Crystal & Functional & Remark & Result \\
\hline
ZnO(10-10)/HgCdO2(100) stack & r2SCAN+rVV10 & - & work of interfacial separation 0.936 J m⁻²; shortest interatomic distance across the interface 2.04 Å; interface dipole potential 0.279 eV \\
TaAs(001)/PdS2(001) stack & r2SCAN+rVV10 & this method failed a lab check: work of separation & work of interfacial separation 0.768 J m⁻² \\
Ir(111)/CoSi2(111) stack, coincidence cell 3 & r2SCAN+rVV10 & - & work of interfacial separation 4.65 J m⁻²; shortest interatomic distance across the interface 2.27 Å; contact potential difference 0.294 eV \\
hexagonal C(0001)/NbTe4(100) stack & r2SCAN+rVV10 & - & work of interfacial separation 0.274 J m⁻²; shortest interatomic distance across the interface 3.57 Å; contact potential difference -0.473 eV \\
NaBr(100)/ZnIn2Se4(100) stack & r2SCAN+rVV10 & - & work of interfacial separation 0.163 J m⁻²; shortest interatomic distance across the interface 3.11 Å; interface dipole potential -0.0410 eV \\
Fd-3m ZnCr2O4(111) on P63/mmc WSe2(0001) & r2SCAN+rVV10 & - & work of interfacial separation 0.253 J m⁻²; shortest interatomic distance across the interface 2.80 Å; interface dipole potential 0.249 eV \\
Ge(110)/ScAl3N4(010) [wurtzite (11-20)] stack & r2SCAN+rVV10 & - & work of interfacial separation 1.47 J m⁻²; shortest interatomic distance across the interface 1.92 Å; interface dipole potential 1.68 eV \\
SrF2(111)/Sc2O2S(0001) stack & r2SCAN+rVV10 & - & work of interfacial separation 0.489 J m⁻²; shortest interatomic distance across the interface 2.06 Å; interface dipole potential -0.927 eV \\
WO3(001)/SeO2(100) stack & r2SCAN+rVV10 & - & work of interfacial separation 0.389 J m⁻²; shortest interatomic distance across the interface 2.22 Å; interface dipole potential -0.233 eV \\
Ni3Se2(10-11)/MgB2(10-11) stack & r2SCAN+rVV10 & - & work of interfacial separation 1.79 J m⁻²; shortest interatomic distance across the interface 2.02 Å; contact potential difference 1.01 eV \\
MgGeN2(010)/La2Si2O7(011) stack & r2SCAN+rVV10 & - & work of interfacial separation 1.25 J m⁻²; shortest interatomic distance across the interface 1.98 Å; interface dipole potential 2.70 eV \\
Fm-3m TiC(100) on Fm-3m TaC(100) & r2SCAN+rVV10 & - & work of interfacial separation 4.51 J m⁻²; shortest interatomic distance across the interface 2.15 Å; contact potential difference 0.968 eV \\
Au(111)/AgAlTe2(101) stack & r2SCAN+rVV10 & this method failed a lab check: work of separation & work of interfacial separation 0.938 J m⁻² \\
Au(111)/VB(111) stack & r2SCAN+rVV10 & - & work of interfacial separation 3.04 J m⁻²; shortest interatomic distance across the interface 2.14 Å; contact potential difference 0.527 eV \\
TiO2(112) [I41/amd]/Cu2ZnGeS4(001) stack & r2SCAN+rVV10 & - & work of interfacial separation 0.515 J m⁻²; shortest interatomic distance across the interface 1.96 Å; interface dipole potential 0.598 eV \\
Au(111)/CaI2(0001) stack & r2SCAN+rVV10 & this method failed a lab check: work of separation & work of interfacial separation 0.357 J m⁻² \\
C2/c CaAl4O7(110) on C2/c CaGa4O7(110), fit 2 & r2SCAN+rVV10 & - & work of interfacial separation 3.05 J m⁻²; shortest interatomic distance across the interface 1.74 Å; interface dipole potential -0.185 eV \\
Co2Si(101)/LaScO3(100) stack & r2SCAN+rVV10 & this method failed a lab check: work of separation & work of interfacial separation 1.73 J m⁻² \\
Ar(110)/K2S3(100) stack, coincidence cell 4 & r2SCAN+rVV10 & - & work of interfacial separation 0.111 J m⁻²; shortest interatomic distance across the interface 3.67 Å; interface dipole potential -0.212 eV \\
HfH2(112)/BeS(100) stack, coincidence cell 2 & r2SCAN+rVV10 & this method failed a lab check: work of separation & work of interfacial separation 1.84 J m⁻² \\
KCl(100)/YCuS2(100) stack & r2SCAN+rVV10 & - & work of interfacial separation 0.283 J m⁻²; shortest interatomic distance across the interface 2.71 Å; interface dipole potential -1.37 eV \\
Pt(111)/rhombohedral Ga2O3(01-12) stack, coincidence cell 2 & r2SCAN+rVV10 & this method failed a lab check: work of separation & work of interfacial separation 1.81 J m⁻² \\
NaF(100)/RbAlF4(001) stack & r2SCAN+rVV10 & - & work of interfacial separation 0.146 J m⁻²; shortest interatomic distance across the interface 3.10 Å; interface dipole potential 0.368 eV \\
Pt(111)/NbB(010) stack, coincidence cell 3 & r2SCAN+rVV10 & - & work of interfacial separation 5.62 J m⁻²; shortest interatomic distance across the interface 2.52 Å; contact potential difference 1.74 eV \\